{"compound": "reaction MoCp(CO)2(NO)* + O* → MoCp(CO)(NO)* + CO2* on Mo(110) precovered with 11.4 O per nm²", "system": "slab cell with a surface area of 1.75 nm²", "method": "rev-vdW-DF2", "remark": "the layer has a lower arrangement that the search missed; the layer rearranges into a higher form than its reference, and a lower one may exist", "d(Mo–C) at the transition state for the bond being cleaved [Å]": 2.61, "TS C···O distance (bond formation) [Å]": 1.22, "rigid-slab imaginary frequency at the first-order saddle point, given as a positive number [cm-1]": 165, "net Bader charge of the adsorbate at the transition state [e]": -0.80, "ZPE correction to E_a,fwd [eV]": 0.03}
{"compound": "amorphous In-Ga-Zn-O (In:Ga:Zn = 1:2:1)", "system": "O atom (bonded to 2 Ga and 1 Zn; 3.23 Å from the defect) at an O vacancy (charge +2; the missing O was bonded to 2 Ga and 1 Zn; nearest metals Ga at 2.5 Å, Zn at 2.7 Å, Ga at 2.7 Å, Ga at 2.9 Å and Ga at 3.1 Å)", "method": "DFT-r2SCAN", "remark": "not checked against measurements; a learned potential made the glass; without the cell's charged background, about 0.2 eV higher per unit of positive charge; with the core hole its sign may differ", "initial-state oxygen 1s core-electron binding energy minus its mean value in the film without defects [eV]": -0.08, "initial-state O 1s core-level binding energy shift relative to the same atom in the defect-free structure [eV]": 0.04}
{"compound": "the gas-phase protolysis Ta(CH3)3Cl2 + CH3OH → Ta(CH3O)(CH3)2Cl2 + CH4", "method": "ωB97X-D3(BJ)", "Ta–C bond distance (reacting bond, first reactant) [Å]": 2.14, "Ta-C Mayer BO (reacting bond, reactant 1)": 1.10, "Hirshfeld stockholder charge of the first reactant's tantalum atom [e]": 0.68, "reacting H-O bond distance in reactant 2 [Å]": 0.96, "MBO of the reacting H–O bond in reactant 2": 0.98}
{"compound": "Mg1 O1", "system": "N–Ga defect pair (NO–GaMg), charge state -1, S = 1/2, approximately C_4v symmetry", "method": "DFT-HSE06", "remark": "this charge is never the stable one", "combined contribution of all gallium atoms to the net spin magnetisation [electrons]": 0.40, "combined contribution of all magnesium atoms to the net spin magnetisation [electrons]": 0.10, "combined contribution of all nitrogen atoms to the net spin magnetisation [electrons]": 0.07, "combined contribution of all oxygen atoms to the net spin magnetisation [electrons]": 0.43}
{"compound": "the reaction Ru(EtCp)2* → Ru(EtCp)* + (EtCp)* on Al-terminated RuAl(100) precovered with 1.2 (EtCp) per nm²", "system": "1.61 nm² cell", "method": "harmonic transition-state theory on rev-vdW-DF2", "remark": "this method missed its lab check on clean surfaces' barriers; the barrier may be too high, as the path starts above the reactants' lowest state; the layer rearranges into a higher form than its reference, and a lower one may exist; the search may have missed a lower arrangement of the layer; the saddle is mainly another motion than the bond's breaking; may be too fast, as any rise to the separated fragments isn't counted", "log₁₀ of the forward rate constant k_f (s⁻¹) at 200 °C": -13.4, "log₁₀ of the forward rate constant k_f (s⁻¹) at 300 °C": -8.8, "log₁₀ of the forward rate constant k_f (s⁻¹) at 400 °C": -5.6, "log₁₀ of the reaction probability per gas-surface collision at 300 °C, without blocking by the layer": -19.5}
{"compound": "hydroxylated anatase TiO2(001), with 4.7 terminal OH per nm²", "system": "N atom (in C4H13N2OTi; bonded to 2 C and Ti; one of 2 alike) of the adsorbed product of the step O-Ti(NMe2)3* + OH → O-Ti(NMe2)2(OH)* + NMe2 (earlier: Ti(NMe2)4 binds at O-H and loses NMe2 as HNMe2), coverage 0.78 per nm²", "method": "HSE06 ΔSCF on r²SCAN+rVV10 geometries", "remark": "its lab check passed, but had no case like this; the real surface's full reconstruction is left out; the product may have lower forms", "binding energy E_b of the nitrogen 1s level with respect to the vacuum level of the surface without adsorbates (calibrated to one measured line) [eV]": 402.90}
{"compound": "amorphous indium-gallium oxide (1:2 In:Ga)", "system": "O atom (bonded to 1 In and 2 Ga; 2.85 Å from the defect) at an O vacancy (charge +2; the missing O was bonded to 3 Ga; nearest metals Ga at 1.8 Å, Ga at 2.1 Å, Ga at 2.8 Å, In at 3.1 Å and Ga at 3.5 Å)", "method": "HSE06 on r²SCAN geometries", "remark": "such values missed their lab check; a learned potential made the glass", "¹⁷O quadrupolar coupling constant C_Q [MHz]": 5.34}
{"compound": "Se1 Zn1", "system": "substitutional Ge impurity at the Zn site (GeZn), total spin moment of 1 μB in the +1 charge state and 0 μB in the 0 charge state", "method": "DFT-r2SCAN", "remark": "this method missed its lab check", "trap level E_t − E_v (+/0) [eV]": 0.93, "trap depth E_c − E_t (+/0) [eV]": 0.94}
{"compound": "Pd substituting for W in amorphous W2C", "system": "average over sites", "method": "PBEsol on r²SCAN geometries", "remark": "not checked against measurements; a learned potential made the glass", "substitutional formation energy referenced to bulk Pd and bulk W [eV]": 0.52}
{"compound": "protonolysis reaction TaI5 + CH3CH(CH3)OH → Ta(CH3CH(CH3)O)I4 + HI in the gas phase", "method": "PBE0-D3(BJ)//ωB97X-D3(BJ)", "remark": "the same calculation in ωB97M-V missed its lab check on transition metals' reaction enthalpies", "molar reaction enthalpy Δ_rH at T = 298 K [kJ/mol]": -53.7}
{"compound": "tetragonal (P42/nmc) ZrO2 with Sc on 12.5% of the cation sites and compensating vacancies on 3.12% of the O sites", "system": "clamped to the polar phase's (111) plane at -2% biaxial strain, in its own lowest orientation, one quasi-random Zr28Sc4O62 cell", "method": "DFT-r2SCAN", "remark": "the same calculation in r2SCAN+rVV10 missed its lab check", "⟨ε^S⟩, static relative permittivity": 36.8, "clamped static out-of-plane κ for a fourfold axis about 55° to the film normal": 38.6, "smallest eigenvalue of the static ε_r tensor at zero strain change": 20.3, "middle eigenvalue of the static dielectric tensor at fixed strain": 43.2, "largest principal static ε_r at constant strain": 46.9}
{"compound": "the aqueous cleavage of the Si-N bond of Si(NH2)3-NH2 (a cluster model of silicon nitride) by water (helped by H3PO4)", "system": "3 further explicit waters, etchant at 1 mol/L, associative path", "method": "LC-ωPBE-D3(BJ)/SMD//B3LYP-D4", "remark": "this method missed its lab check; ωB97M-V's Si-N barriers are far below those from measured etch rates", "Gibbs free energy barrier at 25 °C (largest rise from the reactants or any preceding minimum) [kJ/mol]": 39.8, "log10(k_Eyring/s⁻¹) per bond at 25 °C with 1 mol/L etchant": 5.8}
{"compound": "amorphous gallium-zinc oxide (1:5 Ga:Zn)", "system": "O atom (of a hydroxyl; neighbours Zn at 2.00 Å (which has 4 O), Zn at 2.00 Å (4 O), Zn at 2.20 Å (3 O); H at 0.994 Å; 0.99 Å from the defect) at interstitial H (charge -1; as a hydroxyl; nearest metals Zn at 2.3 Å, Zn at 2.3 Å, Zn at 2.4 Å, Zn at 2.6 Å and Zn at 2.9 Å)", "method": "LAK ΔSCF on r²SCAN geometries", "remark": "a learned potential made the glass; it may ionize in a larger cell; metals trap two of the electrons, and in HSE06 such forms are almost never as stable as charge +1; includes a lasting rearrangement of the glass; without the cell's charged background, about 0.2 eV higher per unit of positive charge", "O 1s core-level binding energy shift relative to the O average in the defect-free film [eV]": 1.16}
{"compound": "Ga1 N1", "system": "Mn–Ca defect pair (MnGa–CaGa), total spin moment of 3 μB in the 0 charge state and 4 μB in the -1 charge state", "method": "DFT-r2SCAN", "remark": "such barriers missed their lab check, and real ones can be far lower", "height of the crossing point above the initial-state minimum in the configuration coordinate diagram, electron capture at q = 0 [eV]": 0.09, "activation barrier for capture of an electron at charge 0, Marcus model [eV]": 0.11, "hole capture barrier from Marcus theory (initial charge state -1) [eV]": 0.20}
{"compound": "monoclinic Ga2O3", "system": "vacancy–N defect pair (VO–NO), at O sites with 3 Ga neighbors (average 1.91 Å) and 4 Ga neighbors (average 2.01 Å), spin moment 0 μB in the +1 charge state and 1 μB in the 0 charge state, with the +1 charge state in a metastable structure", "method": "DD-r²SCAN", "remark": "one charge is never the lowest (negative U)", "trap level E_t − E_v (+/0) [eV]": 4.18, "trap depth E_c − E_t (+/0) [eV]": 1.36}
{"compound": "4-layer stack of GaSe in AbbA CaaC AccA CbbC stacking", "system": "bottom-up stacking notation, uppercase anions", "method": "rev-vdW-DF2 with spin-orbit coupling", "remark": "not checked against measurements", "mean electrostatic potential at the atomic positions in layer 2 referenced to that in layer 1 (bottom layer counted first) [mV]": 38.0, "mean electrostatic potential at the atomic positions in layer 3 referenced to that in layer 2 (bottom layer counted first) [mV]": 0.0, "mean electrostatic potential at the atomic positions in layer 4 referenced to that in layer 3 (bottom layer counted first) [mV]": -38.0}
{"compound": "W atom inserted into amorphous GeS2", "system": "most stable site in each amorphous cell, cell-averaged", "method": "DFT-r2SCAN", "remark": "not checked against measurements; a learned potential made the glass; the guest binds to a flaw of the glass in some cells", "trap level E_t − E_v (2+/0) [eV]": 0.08}
{"compound": "otherwise clean InN(11-20)", "system": "reaction C2H5* + H* → C2H6(g) (recombinative desorption) at two bonded surface atoms (In-C2H5 and N-H), 1.40 nm² cell", "method": "transition-state theory on r²SCAN+rVV10", "remark": "this method missed its lab check on barriers", "log10 k (k in s⁻¹) at 400 °C": -0.1, "log10 k (k in s⁻¹) at 550 °C": 2.2, "log10 k (k in s⁻¹) at 700 °C": 3.9}
{"compound": "amorphous indium-gallium oxide (1:5 In:Ga)", "system": "O atom (bonded to 1 In and 2 Ga; 3.54 Å from the defect) at an O vacancy holding one H (charge -1; as H on metal; the missing O was bonded to 1 In and 2 Ga; nearest metals Ga at 1.4 Å, Ga at 1.6 Å, In at 2.4 Å, Ga at 2.9 Å and Ga at 3.4 Å)", "method": "HSE06 on r²SCAN geometries", "remark": "such values missed their lab check; a learned potential made the glass; metals trap two of the electrons, and in HSE06 such forms are almost never as stable as charge +1; the sign means little, as η is near 1", "¹⁷O quadrupolar coupling constant C_Q [MHz]": 5.28}
{"compound": "wurtzite AlN", "space_group": "P63mc", "system": "Zn on Al's site next to interstitial H, net spin 0 μB at charge 0 and 1 μB at charge -1, in a metastable form at charge 0", "method": "DFT-r2SCAN", "remark": "one charge is never the lowest (negative U)", "generalised configuration coordinate offset ΔQ between the 0 and -1 charge states [amu^½ Å]": 5.00, "max. atomic displacement, 0/-1 [Å]": 2.09}
{"compound": "NH2O⁻ attack on cluster-modeled low-k organosilicate (Si(OH)2F-CH3) in water with Si-C bond rupture", "system": "3 added explicit waters, c(etchant) = 1 mol/L, along the associative path", "method": "r²SCAN-D4/SMD//B3LYP-D4", "remark": "this method missed its lab check; the change with temperature is unreliable; B3LYP-D4 and ωB97M-V disagree, so the saddle may be misplaced", "log10(k_Eyring/s⁻¹) per bond at 80 °C with 1 mol/L etchant": -7.8}
{"compound": "the first transition state in the aqueous cleavage of the Si-O bond of Si(OH)3-OSi(OH)3 (a cluster model of SiO2) by HF", "system": "6 further explicit waters, etchant at 1 mol/L, associative path; at this point: Si-F forms", "method": "B3LYP-D4/C-PCM", "Si–O_LG distance (LG: leaving group) [Å]": 1.622, "modulus of the imaginary frequency ω_i [cm-1]": 183, "Si-F distance (forming bond) [Å]": 2.227, "angle of the bond being formed to the leaving-group bond [°]": 85}
{"compound": "the reaction CH3CCHCCH2* → CH3CCHCCH* + H* on Sc/Si-terminated ScSi(010) (axes c < a < b)", "method": "rev-vdW-DF2", "remark": "not checked against measurements", "surface reaction energy ΔE, each adsorbate in its own cell [eV]": 0.05}
{"compound": "aqueous cleavage of the Si-N bond of Si(SiH3)3-NHSiH3 (a cluster model of silicon-rich nitride) by F⁻", "system": "3 added explicit waters, c(etchant) = 1 mol/L, along the associative path", "method": "ωB97M-V/C-PCM//B3LYP-D4", "remark": "this method missed its lab check; the vibrations don't confirm a saddle", "free energy at 25 °C of the third activated complex (cleavage of the Si-N bond) with the separated reactants taken as zero [kJ/mol]": 79.0}
{"compound": "Hf1 O4 Zr1", "space_group": "No. 4", "system": "substitutional Pb impurity at the Hf site (PbHf), chemically ordered alloy, elemental reservoirs (Δμ_i = 0 for all species)", "method": "r²SCAN with HSE06 band edges", "remark": "not checked against measurements", "formation energy with the Fermi level at midgap [eV]": 8.82, "most stable charge state with the Fermi level at midgap [e]": 0.00}
{"compound": "cubic Al1 Os1", "space_group": "No. 221", "system": "Ag diffusion by exchange with a vacancy, substitutional on the Os site, paired with V_Os", "method": "DFT-r2SCAN", "Q_Bader(Ag), lowest-energy state [e]": -0.96, "magnetic moment of the silver atom in the minimum-energy configuration [μB]": 0, "ΔV_rel (ground state) [Å^3]": 2.3, "shortest Ag–Al interatomic distance in the most stable configuration [Å]": 2.68, "shortest Ag–Os interatomic distance in the most stable configuration [Å]": 2.96}
{"compound": "amorphous In-Ga-Zn oxide (In:Ga:Zn = 2:3:1)", "system": "Ga atom (bonded to 4 O; 3.97 Å from the defect) at interstitial H (charge -1; as H on metal; nearest metals Zn at 1.6 Å, Zn at 1.8 Å, In at 2.6 Å, Ga at 3.1 Å and Ga at 3.4 Å)", "method": "DFT-r2SCAN", "remark": "not checked against measurements; a learned potential made the glass; usually not the lowest form at this charge; includes a lasting rearrangement of the glass; without the cell's charged background, about 0.2 eV higher per unit of positive charge; with the core hole its sign may differ", "initial-state gallium 1s core-electron binding energy minus its mean value in the film without defects [eV]": 0.27, "initial-state Ga 1s core-level binding energy shift relative to the same atom in the defect-free structure [eV]": 0.00}
{"compound": "the reaction Rh(EtCp)(CO)2* → Rh(EtCp)(CO)* + CO* on Rh(111) precovered with 1.3 (EtCp) per nm²", "system": "1.57 nm² cell", "method": "rev-vdW-DF2", "d(Rh–C) at the transition state for the bond being cleaved [Å]": 2.49, "rigid-slab imaginary frequency at the first-order saddle point, given as a positive number [cm-1]": 149, "net Bader charge of the adsorbate at the transition state [e]": -0.29, "ZPE correction to E_a,fwd [eV]": -0.01}
{"compound": "unsupported 6-cation-layer (001) slab cleaved from ferroelectric o-HfO2 (Pca21)", "system": "c as the polar axis, (1×2) cell, adsorbates: 2 OH⁻ (positive face) and 2 H⁺ (negative face), defects per 52 Å² cell: 2 Lu_Hf and 1 V_O, dopant site: outermost cation layer at the negative polar face", "method": "PBEsol on r²SCAN+rVV10 geometries", "remark": "not checked against measurements; sensitive to the arrangement of H", "doping-induced shift of the vacuum level at the positive polar face relative to that at the negative polar face [eV]": -0.91}
{"compound": "diamond cubic Si", "space_group": "Fd-3m", "system": "Bi on Si's site next to interstitial Cl, net spin 1 μB at charge +1 and 0 μB at charge 0", "method": "HISS", "remark": "it has rearranged away from the named sites; one charge is never the lowest (negative U); the pair isn't bound at some charges", "generalised configuration coordinate offset ΔQ between the +1 and 0 charge states [amu^½ Å]": 3.98, "max. atomic displacement, +1/0 [Å]": 0.42}
{"compound": "amorphous InGaZnO4 (cooled at 3 K/ps)", "system": "Zn atom (bonded to 4 O; 2.72 Å from the defect) at an O vacancy with one H 3.7 Å away (charge -1; as H on metal; the missing O was bonded to 1 In, 1 Ga and 2 Zn; the metals nearest to the vacant site are Ga at 1.2 Å, Ga at 1.7 Å, Ga at 2.8 Å, Zn at 3.0 Å and In at 3.3 Å)", "method": "DFT-r2SCAN", "remark": "not checked against measurements; a learned potential made the glass; it may ionize in a larger cell; metals trap two of the electrons, and in HSE06 such forms are almost never as stable as charge +1; without the cell's charged background, about 0.2 eV higher per unit of positive charge; with the core hole its sign may differ", "initial-state zinc 1s core-electron binding energy minus its mean value in the film without defects [eV]": 0.36, "initial-state Zn 1s core-level binding energy shift relative to the same atom in the defect-free structure [eV]": 0.14}
{"compound": "initially bare Ru(10-10), then modified (added O: 1.1 per nm²)", "system": "recoil ejection of O from the surface, kick along the outward normal to the O atom, which has 3 O-Ru bonds to the surface and is outermost, 0.92 nm² cell at 0 K", "method": "RPBE on r²SCAN geometries", "remark": "the same calculation in r2SCAN missed its lab check on differences between elements' cohesive energies", "neutral O removal energy at frozen geometry [eV]": 5.33}